Compound  Case  Method  Remark  Initial-state chemical shift of the In 1s binding energy from its mean in the defect-free film [eV]  Initial-state In 1s core-level binding energy shift relative to the same atom in the defect-free structure [eV]
amorphous In-Zn oxide (In:Zn = 1:1)  In atom (with a share of the trapped electrons; neighbours O at 2.18, 2.26, 2.26, 2.34 and 2.43 Å; nearest metal In at 2.80 Å; 2.59 Å from the defect) at interstitial H (charge -1; as a hydroxyl; nearest metals In at 2.6 Å, In at 2.6 Å, Zn at 2.7 Å, In at 2.7 Å and Zn at 2.7 Å)  r2SCAN  not checked against measurements; a learned potential made the glass; the structure isn't a minimum in HSE06; it may ionize in a larger cell; metals trap two of the electrons, and in HSE06 such forms are almost never as stable as charge +1; includes a lasting rearrangement of the glass; without the cell's charged background, about 0.2 eV higher per unit of positive charge; with the core hole its sign may differ  0.57  0.06
amorphous In-Ga-Zn oxide (In:Ga:Zn = 4:1:1)  In atom (neighbours O at 2.15, 2.15, 2.16, 2.18, 2.20 and 2.25 Å; nearest metal Ga at 3.14 Å; 2.71 Å from the defect) at interstitial H (charge +1; as a hydroxyl; nearest metals Zn at 2.2 Å, Zn at 2.3 Å, In at 2.7 Å, In at 2.7 Å and In at 2.8 Å)  r2SCAN  not checked against measurements; a learned potential made the glass; includes a lasting rearrangement of the glass; without the cell's charged background, about 0.2 eV higher per unit of positive charge; with the core hole its sign may differ  0.17  0.39
amorphous InGaZnO$_4$ (a-InGaZnO$_4$)  In atom (bonded to 4 O; 3.70 Å from the defect) at an O vacancy holding one H (charge +1; as H on metal; the missing O was bonded to 2 In and 1 Ga; nearest metals Ga at 1.9 Å, In at 2.1 Å, In at 2.7 Å, In at 3.5 Å and In at 3.6 Å)  r2SCAN  not checked against measurements; a learned potential made the glass; without the cell's charged background, about 0.2 eV higher per unit of positive charge; with the core hole its sign may differ  0.70  0.10
a-In–Ga–Zn–O with cation ratio In:Ga:Zn = 5:1:6  In atom (bonded to 4 O and 1 H; to 5 O without the defect; 1.89 Å from the defect) at an O vacancy holding one H (charge +1; as H on metal; the missing O was bonded to 1 In, 1 Ga and 1 Zn; nearest metals Ga at 1.8 Å, In at 2.0 Å, Zn at 2.8 Å, In at 3.4 Å and Zn at 3.7 Å)  r2SCAN  not checked against measurements; a learned potential made the glass; without the cell's charged background, about 0.2 eV higher per unit of positive charge; with the core hole its sign may differ  0.57  0.72
a-In-Ga-O (cation ratio In:Ga = 1:1)  In atom (bonded to 5 O; to 6 O without the defect; 2.52 Å from the defect) at an O vacancy (charge +2; the missing O was bonded to 3 In and 1 Ga; nearest metals Ga at 2.0 Å, In at 2.3 Å, In at 2.5 Å, In at 2.7 Å and In at 3.3 Å)  r2SCAN  not checked against measurements; a learned potential made the glass; without the cell's charged background, about 0.2 eV higher per unit of positive charge; with the core hole its sign may differ  -0.04  0.24
a-In–Ga–Zn–O with cation ratio In:Ga:Zn = 3:1:2  In atom (bonded to 5 O; to 6 O without the defect; 3.49 Å from the defect) at an O vacancy holding two H (charge 0; as two H on metals; the missing O was bonded to 1 In, 1 Ga and 2 Zn; nearest metals Zn at 1.9 Å, Ga at 1.9 Å, Zn at 2.2 Å, In at 2.8 Å and Ga at 3.4 Å)  r2SCAN  not checked against measurements; a learned potential made the glass; with the core hole its sign may differ  -0.40  -0.17
amorphous In-Ga-Zn oxide (In:Ga:Zn = 2:1:1)  In atom (with a share of the trapped electrons; neighbours O at 2.11, 2.20, 2.32 and 2.56 Å; nearest metal In at 2.90 Å; 4.99 Å from the defect) at an O vacancy holding one H (charge -1; as H on metal; the missing O was bonded to 3 In and 1 Zn; nearest metals Zn at 1.9 Å, In at 2.2 Å, In at 2.2 Å, In at 2.8 Å and Zn at 3.5 Å)  r2SCAN  not checked against measurements; a learned potential made the glass; it may ionize in a larger cell; metals trap two of the electrons, and in HSE06 such forms are almost never as stable as charge +1; without the cell's charged background, about 0.2 eV higher per unit of positive charge; with the core hole its sign may differ  0.32  0.20
a-In–Ga–Zn–O with cation ratio In:Ga:Zn = 2:1:2  In atom (bonded to 5 O; to 4 O without the defect; 3.98 Å from the defect) at an O vacancy (charge +2; the missing O was bonded to 1 Ga and 3 Zn; nearest metals Ga at 1.8 Å, Zn at 2.0 Å, Zn at 2.2 Å, Zn at 2.7 Å and In at 3.6 Å)  r2SCAN  not checked against measurements; a learned potential made the glass; without the cell's charged background, about 0.2 eV higher per unit of positive charge; with the core hole its sign may differ  0.21  0.16
a-In-Zn-O (cation ratio In:Zn = 5:1)  In atom (bonded to 5 O; 2.66 Å from the defect) at interstitial H (charge -1; as a hydroxyl; nearest metals In at 2.4 Å, In at 2.7 Å, In at 2.7 Å, In at 2.7 Å and In at 2.8 Å)  r2SCAN  not checked against measurements; a learned potential made the glass; it may ionize in a larger cell; metals trap two of the electrons, and in HSE06 such forms are almost never as stable as charge +1; without the cell's charged background, about 0.2 eV higher per unit of positive charge; with the core hole its sign may differ  -0.11  0.02
a-In–Ga–Zn–O with cation ratio In:Ga:Zn = 10:1:1  In atom (bonded to 5 O; 2.83 Å from the defect) at interstitial H (charge +1; as a hydroxyl; nearest metals Zn at 2.4 Å, In at 2.6 Å, Ga at 2.6 Å, In at 2.7 Å and In at 2.8 Å)  r2SCAN  not checked against measurements; a learned potential made the glass; without the cell's charged background, about 0.2 eV higher per unit of positive charge; with the core hole its sign may differ  0.12  0.30
amorphous In$_2$O$_3$ (a-In$_2$O$_3$)  In atom (bonded to 6 O; to 5 O without the defect; 3.78 Å from the defect) at interstitial H (charge -1; as H on metal; nearest metals In at 1.9 Å, In at 2.0 Å, In at 2.8 Å, In at 2.8 Å and In at 3.1 Å)  r2SCAN  not checked against measurements; a learned potential made the glass; usually not the lowest form at this charge; includes a lasting rearrangement of the glass; without the cell's charged background, about 0.2 eV higher per unit of positive charge; with the core hole its sign may differ  -0.23  -0.32
a-In-Ga-O (cation ratio In:Ga = 3:1)  In atom (neighbours O at 2.12, 2.12, 2.14, 2.16, 2.29 and 2.36 Å; nearest metal Ga at 3.05 Å; 3.98 Å from the defect) at an O vacancy (charge +2; the missing O was bonded to 2 In and 2 Ga; nearest metals In at 2.2 Å, Ga at 2.4 Å, In at 2.5 Å, Ga at 2.6 Å and Ga at 3.4 Å)  r2SCAN  not checked against measurements; a learned potential made the glass; includes a lasting rearrangement of the glass; without the cell's charged background, about 0.2 eV higher per unit of positive charge; with the core hole its sign may differ  -0.10  0.44